First-principles data

Within PBEsol, Sc2TiRu3Si3(010) (Amm2) (5.8 Å film) is found to have a surface energy of 2.42 J m-2. Within HSE06, MgRh2Al(110) (P4/mmm) (10.6 Å film) (remark: doubtful: it includes the strain energy of another functional's geometry) is found to have a surface energy of 2.00 J m-2. BeZn4S5(11-20) (R3m) (7.4 Å film) was studied in r2SCAN, where its surface energy equals 0.50 J m-2. Ba2GaSnAs(010) (P21/m) (6.9 Å film) was studied in PBEsol, where its surface energy equals 0.66 J m-2.